Computed values

Ag1 Al1 Cu1 (F-43m) by DFT-PBEsol → formation energy 0.1 eV per atom
Bi1 Li1 Se2 (R-3m) by DFT-PBEsol → elastic constant C13 24.80 GPa, elastic constant C33 60.75 GPa, elastic constant C44 23.54 GPa, Poisson's ratio (Hill average) 0.252, longitudinal speed of sound in a polycrystal 3.365 km/s, transverse speed of sound in a polycrystal 1.938 km/s
C1 Hf1 N1 Ti1 (P4/mmm) by DFT-PBEsol → bulk modulus 272 GPa
B1 Ga1 P2 (P3m1), under biaxial strain of -1% in the (0001) plane by DFT-PBEsol → elastic constant C44 66.67 GPa, energy relative to the unstrained cell 2.822 meV/atom, mean in-plane stress, positive in tension -2.650 GPa, Poisson's ratio (Hill average) 0.215, longitudinal speed of sound in a polycrystal 7.729 km/s, transverse speed of sound in a polycrystal 4.655 km/s
Ga1 In1 N2 (R3m), +0.5% [0001] uniaxial strain by DFT-PBEsol → bulk modulus 153 GPa
α-Ti, at 10 gigapascals by GFN1-xTB (tight binding) (remark: without LO-TO splitting) → highest zone-center phonon 328 cm⁻¹
Al1 N1 (F-43m) by DFT-PBEsol → bulk modulus 202 GPa; vs measured: Al1 N1 (wurtzite, P63mc): bulk modulus 220 GPa
Hf3ZrN4 (Pm-3m) by PET-OMAD-S (machine-learned potential) → transverse speed of sound in a polycrystal 3.534 km/s, elastic Debye temperature 518.3 K
Ga1 N3 Sc2 (I4/mmm), lattice parameters set to Sc<sub>2</sub>AlN<sub>3</sub> values by TPSS → electron effective mass 0.23 electron masses
SiSn (P-6m2) by DFT-PBEsol (remark: without LO-TO splitting) → highest zone-center phonon 437 cm⁻¹
S1 Te1 Zn2 (P3m1), at 1 gigapascals by DFT-PBEsol (remark: without LO-TO splitting) → highest zone-center phonon 305 cm⁻¹
half-Heusler HfPtGe, +0.8% [001] uniaxial strain by DFT-PBEsol → longitudinal speed of sound in a polycrystal 4.395 km/s, transverse speed of sound in a polycrystal 2.248 km/s, elastic Debye temperature 280.6 K